When AsSe2 (No. 5) is calculated with DFT-r2SCAN, the reflectance at 58.4 nm by TDDFT is 8.5 %, the reflectance at 30.4 nm by TDDFT is 0.21 %, the depth of absorption at 58.4 nm by TDDFT is 23.1 nm and the depth of absorption at 30.4 nm by TDDFT is 77.0 nm.